the reaction Ru(cymene)(chd)* → Ru(cyclo[CH2CHCHCHCHCH])(cymene)* + H* on Ru(0001) precovered with 5.7 CO per nm² (1.59 nm² cell, chd: 1,3-cyclohexadiene, cymene: p-cymene) was studied in optB88-vdW//rev-vdW-DF2 (remark: the same calculation in rev-vdW-DF2 missed its lab check on clean surfaces' barriers; any barrier to entering the layer is left out), where its energy of the transition state relative to the gas-phase reactant equals -1.30 eV.
an excess In atom in non-crystalline TaB<sub>2</sub> (largest-void insertion with ionic relaxation, mean of the per-site values) was studied in r²SCAN (remark: a learned potential made the glass), where its Bader charge of In (at the easiest hop's saddle) equals 0.24 e, its Bader volume of In (at the easiest hop's saddle) equals 15.7 Å³, its magnetic moment of In (at the easiest hop's saddle) equals 0 μB and its distance from In to its nearest atom (at the easiest hop's saddle) equals 2.34 Å.